Calculated properties

Crystal; System; Method; Remark; Arithmetic mean of the energies at all O sites, relative to the lowest-energy form found, at charge +1 [eV]; Site-to-site energy standard deviation over all O sites, charge +1 [eV]
H_i in a-In-Sn-Zn-O (In:Sn:Zn = 1:1:1); independent structural model 1 with 150 atoms; r2SCAN; "a learned potential made the glass; not checked against measurements"; 1.04; 0.36